{"formula": "Ti3AlB4", "sg": "Pmmm", "xc": "r²SCAN+rVV10", "density of states within about 0.4 eV of the Fermi energy [states/eV per atom]": 0.415}
{"formula": "RhIn4", "sg": "P2/m", "xc": "HSEsol", "density of states within about 0.4 eV of the Fermi energy [states/eV per atom]": 0.412}
{"formula": "WTi2Si2C5", "sg": "R3m", "xc": "DFT (LDA)", "density of states within about 0.4 eV of the Fermi energy [states/eV per atom]": 0.289}
{"formula": "TiTa2NbC4", "sg": "P4mm", "case": "scandium dopant on a tantalum site (site 1 of 2), 1/8 substitution", "xc": "DFT (r2SCAN)", "density of states within about 0.4 eV of the Fermi energy [states/eV per atom]": 0.284}
{"formula": "PrBi2O4I", "sg": "P4/mmm", "xc": "DFT (r2SCAN)", "density of states within about 0.4 eV of the Fermi energy [states/eV per atom]": 0.332, "spin polarization near EF [%]": 96.21, "largest atomic spin magnetic moment [Bohr magnetons]": 1.813}
{"formula": "MgAg5Bi2Se8", "sg": "I-4m2", "case": "pair in the far arrangement", "xc": "hybrid DFT (HSE06)", "density of states within about 0.4 eV of the Fermi energy [states/eV per atom]": 0.332}
{"formula": "Ti5Se3S", "sg": "Cm", "xc": "TM", "density of states within about 0.4 eV of the Fermi energy [states/eV per atom]": 0.759}
{"formula": "PdPtSn", "sg": "P21/m", "xc": "DFT (LDA)", "density of states within about 0.4 eV of the Fermi energy [states/eV per atom]": 0.272}